| crystal | symmetry | system | method | remark | result |
|---|---|---|---|---|---|
| ScRhNi4 | F-43m | Co-on-Ni substitution, 1 in 16 | DFT-HSE06 | doubtful: the cells may be in different spin or electronic states, so their differences needn't come from the stated change | density of states within about 0.4 eV of the Fermi energy 0.332 states/eV per atom; spin polarization near the Fermi level -22.36 %; total magnetization of the cell 13.72 μB; max. atomic spin moment ms 2.285 μB |
| BaYCuNiO5 | P4mm | Fe-on-Cu substitution, 1 in 4 | DFT-r2SCAN | - | density of states within about 0.4 eV of the Fermi energy 0.192 states/eV per atom; spin polarization near the Fermi level 72.34 %; total magnetization of the cell 9 μB; max. atomic spin moment ms 3.572 μB |
| HfNbPtS6 | P3m1 | neutral Pt-on-Nb antisite, 36-atom cell | HSE06+D3(BJ) | - | density of states within about 0.4 eV of the Fermi energy 0.176 states/eV per atom |
| MoPt2SiGe2 | Pmc21 | - | DFT-r2SCAN | - | density of states within about 0.4 eV of the Fermi energy 0.229 states/eV per atom |